Computed values

formula	symmetry	case	method	remark	result
MoO2Cl2	Pmc21	sheet, 2 layers	LDA	-	electron affinity 6.1 eV
ScCu$_5$Sn$_2$	P4/mmm	neutral vacant tin site (VSn) (12-fold site), 32-atom supercell	HSE	-	density of states within about 0.4 eV of the Fermi level 0.274 states/eV per atom
FeSi$_2$	P4/mmm	silver at the silicon position (AgSi), sublattice concentration 1/16	PET-MAD-S 1.6 (machine-learned potential)	-	substitution energy 1.3 eV
V-phase Sc$_2$AlSi$_2$	-	(100) surface, d$_{slab}$ = 19.6 Å	BLYP	doubtful: it includes the strain energy of another functional's geometry	surface energy 1.1 J/m²
SnGe$_4$S$_4$Te	Cm	-	HSE03	doubtful: this method may have relaxed the cell to another structure than the given one	theoretical widest gap near the Fermi level 0.204 eV; theoretical gap between filled and empty levels 0.204 eV
Hf2Co12Si7	P-6	Fe substituting for Co (4-fold site), 1 in 24	r²SCAN	doubtful: the moment doesn't fit the electron count, so bands are partly filled on this k-mesh	net spin moment of the cell 14.57 μB; largest spin moment on one atom 2.497 μB
Hf$_2$ZrIrN	Cmcm	(110) surface, d$_{slab}$ = 9.3 Å	PET-OMat-S (machine-learned potential)	-	surface energy 1.8 J/m²
Ag9Cu	P4/mmm	(110) surface, 6.1 Å film	HSE	-	density of states within about 0.2 eV of the Fermi level 0.248 states/eV per atom
CaAu$_2$GaGe	P4/nmm	neutral gold-on-calcium antisite (AuCa), 30 atoms per supercell, pure elements as reference	GGA-PBEsol	-	formation energy 3.4 eV
Cs$_2$MoOCl$_5$	I4mm	sulfur at the oxygen position (SO), sublattice concentration 1/4	HSE	-	theoretical widest gap near the Fermi level 2.251 eV; theoretical gap between filled and empty levels 2.251 eV; net spin moment of the cell 4 μB; largest spin moment on one atom 0.831 μB
HgZn5S3Se3	Pm	neutral Hg-on-S antisite (next to 4 Zn), 24-atom cell	GGA-PBEsol	-	theoretical widest gap near the Fermi level 0.846 eV; theoretical gap between filled and empty levels 0.000 eV
LaTl$_5$Te$_4$	C2/m	(010) surface, d$_{slab}$ = 6.9 Å	N12	-	ionization potential 4.0 eV
InSbTe$_2$	R3m	(11$\bar{2}$0) surface, d$_{slab}$ = 4.3 Å	sX-LDA	-	theoretical smallest direct gap 1.261 eV
N$_2$S$_3$Cl$_2$	-	bromine at the sulfur position (BrS) (site 3 of 3) in a sheet, sublattice concentration 1/15	r2SCAN+D4	doubtful	electron affinity 5.1 eV
ZnGeO3	Pnma	Co substituting for Ge, 1 in 8	r²SCAN	doubtful: the run may have ended in a false, metastable or unconverged electronic or spin state	mean distance from the doped site to its 6 nearest neighbours 1.954 Å; change in volume per atom 0.568 %
Sc2NiAg	P4/mmm	-	r²SCAN	-	formation energy -0.4 eV per atom